Calculated properties

We ran r2SCAN on CaHf(PO4)2 (Pnma, no. 62) and found that its unsigned quadrupole coupling constant (QCC) of Hf is 1216 MHz and its highest NQR transition frequency for Hf is 248 MHz.
When BaCaPd2In2 (P-3m1, no. 164) is calculated with r2SCAN, the unsigned quadrupole coupling constant (QCC) of Ca is 2.53 MHz, the highest NQR transition frequency for Ca is 0.543 MHz, the palladium electric field gradient (Vzz) is 4.32 ×10²¹ V/m², the ηQ(Pd) is 0.00, the unsigned quadrupole coupling constant (QCC) of Pd is 69.0 MHz and the highest NQR transition frequency for Pd is 20.7 MHz.